Computed values

Compound & Symmetry & System & Theory & Result \\
\hline
monoclinic Hf$_2$CaO$_5$ & P2$_1$/c & - & r2SCAN meta-GGA & theoretical Kane energy E$_P$ of the lowest direct interband transition 0.03 eV \\
tetragonal VNbO$_4$ & I4$_1$md & - & r²SCAN+U & theoretical Kane energy E$_P$ of the lowest direct interband transition 0.00 eV; theoretical energy of the absorption threshold above the fundamental gap 0.07 eV; birefringence Δn at 589 nm 0.431; n(589 nm) 2.73 \\
triclinic SiP$_4$SeCl$_2$ & P$\bar{1}$ & gap: HSE06, wavelength: 589, thickness: 500 & r2SCAN meta-GGA & theoretical Kane energy E$_P$ of the lowest direct interband transition 1.71 eV \\
Hf2O3Se & P21 & gap: HSE06, wavelength: 589, thickness: 500 & r²SCAN+rVV10 & theoretical Kane energy E$_P$ of the lowest direct interband transition 0.38 eV \\
tetragonal Ga$_2$Se$_5$ & I4/m & - & r2SCAN meta-GGA & theoretical Kane energy E$_P$ of the lowest direct interband transition 2.29 eV \\
monoclinic MgTeBr & P2/m & - & r²SCAN+rVV10 & theoretical Kane energy E$_P$ of the lowest direct interband transition 0.07 eV \\
CuHgTeBr & Pmma & - & r2SCAN meta-GGA & theoretical Kane energy E$_P$ of the lowest direct interband transition 0.00 eV \\
trigonal V$_4$Ta$_2$O$_9$ & P321 & - & r²SCAN+U & theoretical Kane energy E$_P$ of the lowest direct interband transition 0.06 eV; theoretical energy of the absorption threshold above the fundamental gap 0.05 eV; birefringence Δn at 589 nm 0.351; n(589 nm) 3.45 \\
monoclinic WTi$_5$O$_{13}$ & C2 & gap: HSE06, wavelength: 589, thickness: 500 & r2SCAN meta-GGA & theoretical Kane energy E$_P$ of the lowest direct interband transition 0.00 eV \\
cubic Ti$_4$Cu$_{12}$SiO$_{16}$ & I23 & - & r2SCAN meta-GGA & theoretical Kane energy E$_P$ of the lowest direct interband transition 0.01 eV \\
orthorhombic CsGaSb4 & Pnma, No. 62 & gap: G0W0, wavelength: 589, thickness: 30 & r²SCAN+rVV10 & theoretical Kane energy E$_P$ of the lowest direct interband transition 0.04 eV \\
tetragonal ordered Ga$_{0.5}$Al$_{0.5}$Sb & I$\bar{4}$2d & - & r²SCAN+rVV10 & theoretical Kane energy E$_P$ of the lowest direct interband transition 8.68 eV \\
tetragonal Nb$_2$CdTl$_4$O$_8$ & P$\bar{4}$ & - & r2SCAN meta-GGA & theoretical Kane energy E$_P$ of the lowest direct interband transition 1.43 eV \\
orthorhombic CaHfO3 & Pnma & - & r2SCAN meta-GGA & theoretical Kane energy E$_P$ of the lowest direct interband transition 0.59 eV \\
wurtzite ZnS & - & gap: G0W0, wavelength: 193, thickness: 500 & r2SCAN meta-GGA & theoretical Kane energy E$_P$ of the lowest direct interband transition 7.01 eV \\
hexagonal GaSe & P$\bar{6}$m2 & - & r2SCAN meta-GGA & theoretical Kane energy E$_P$ of the lowest direct interband transition 3.13 eV \\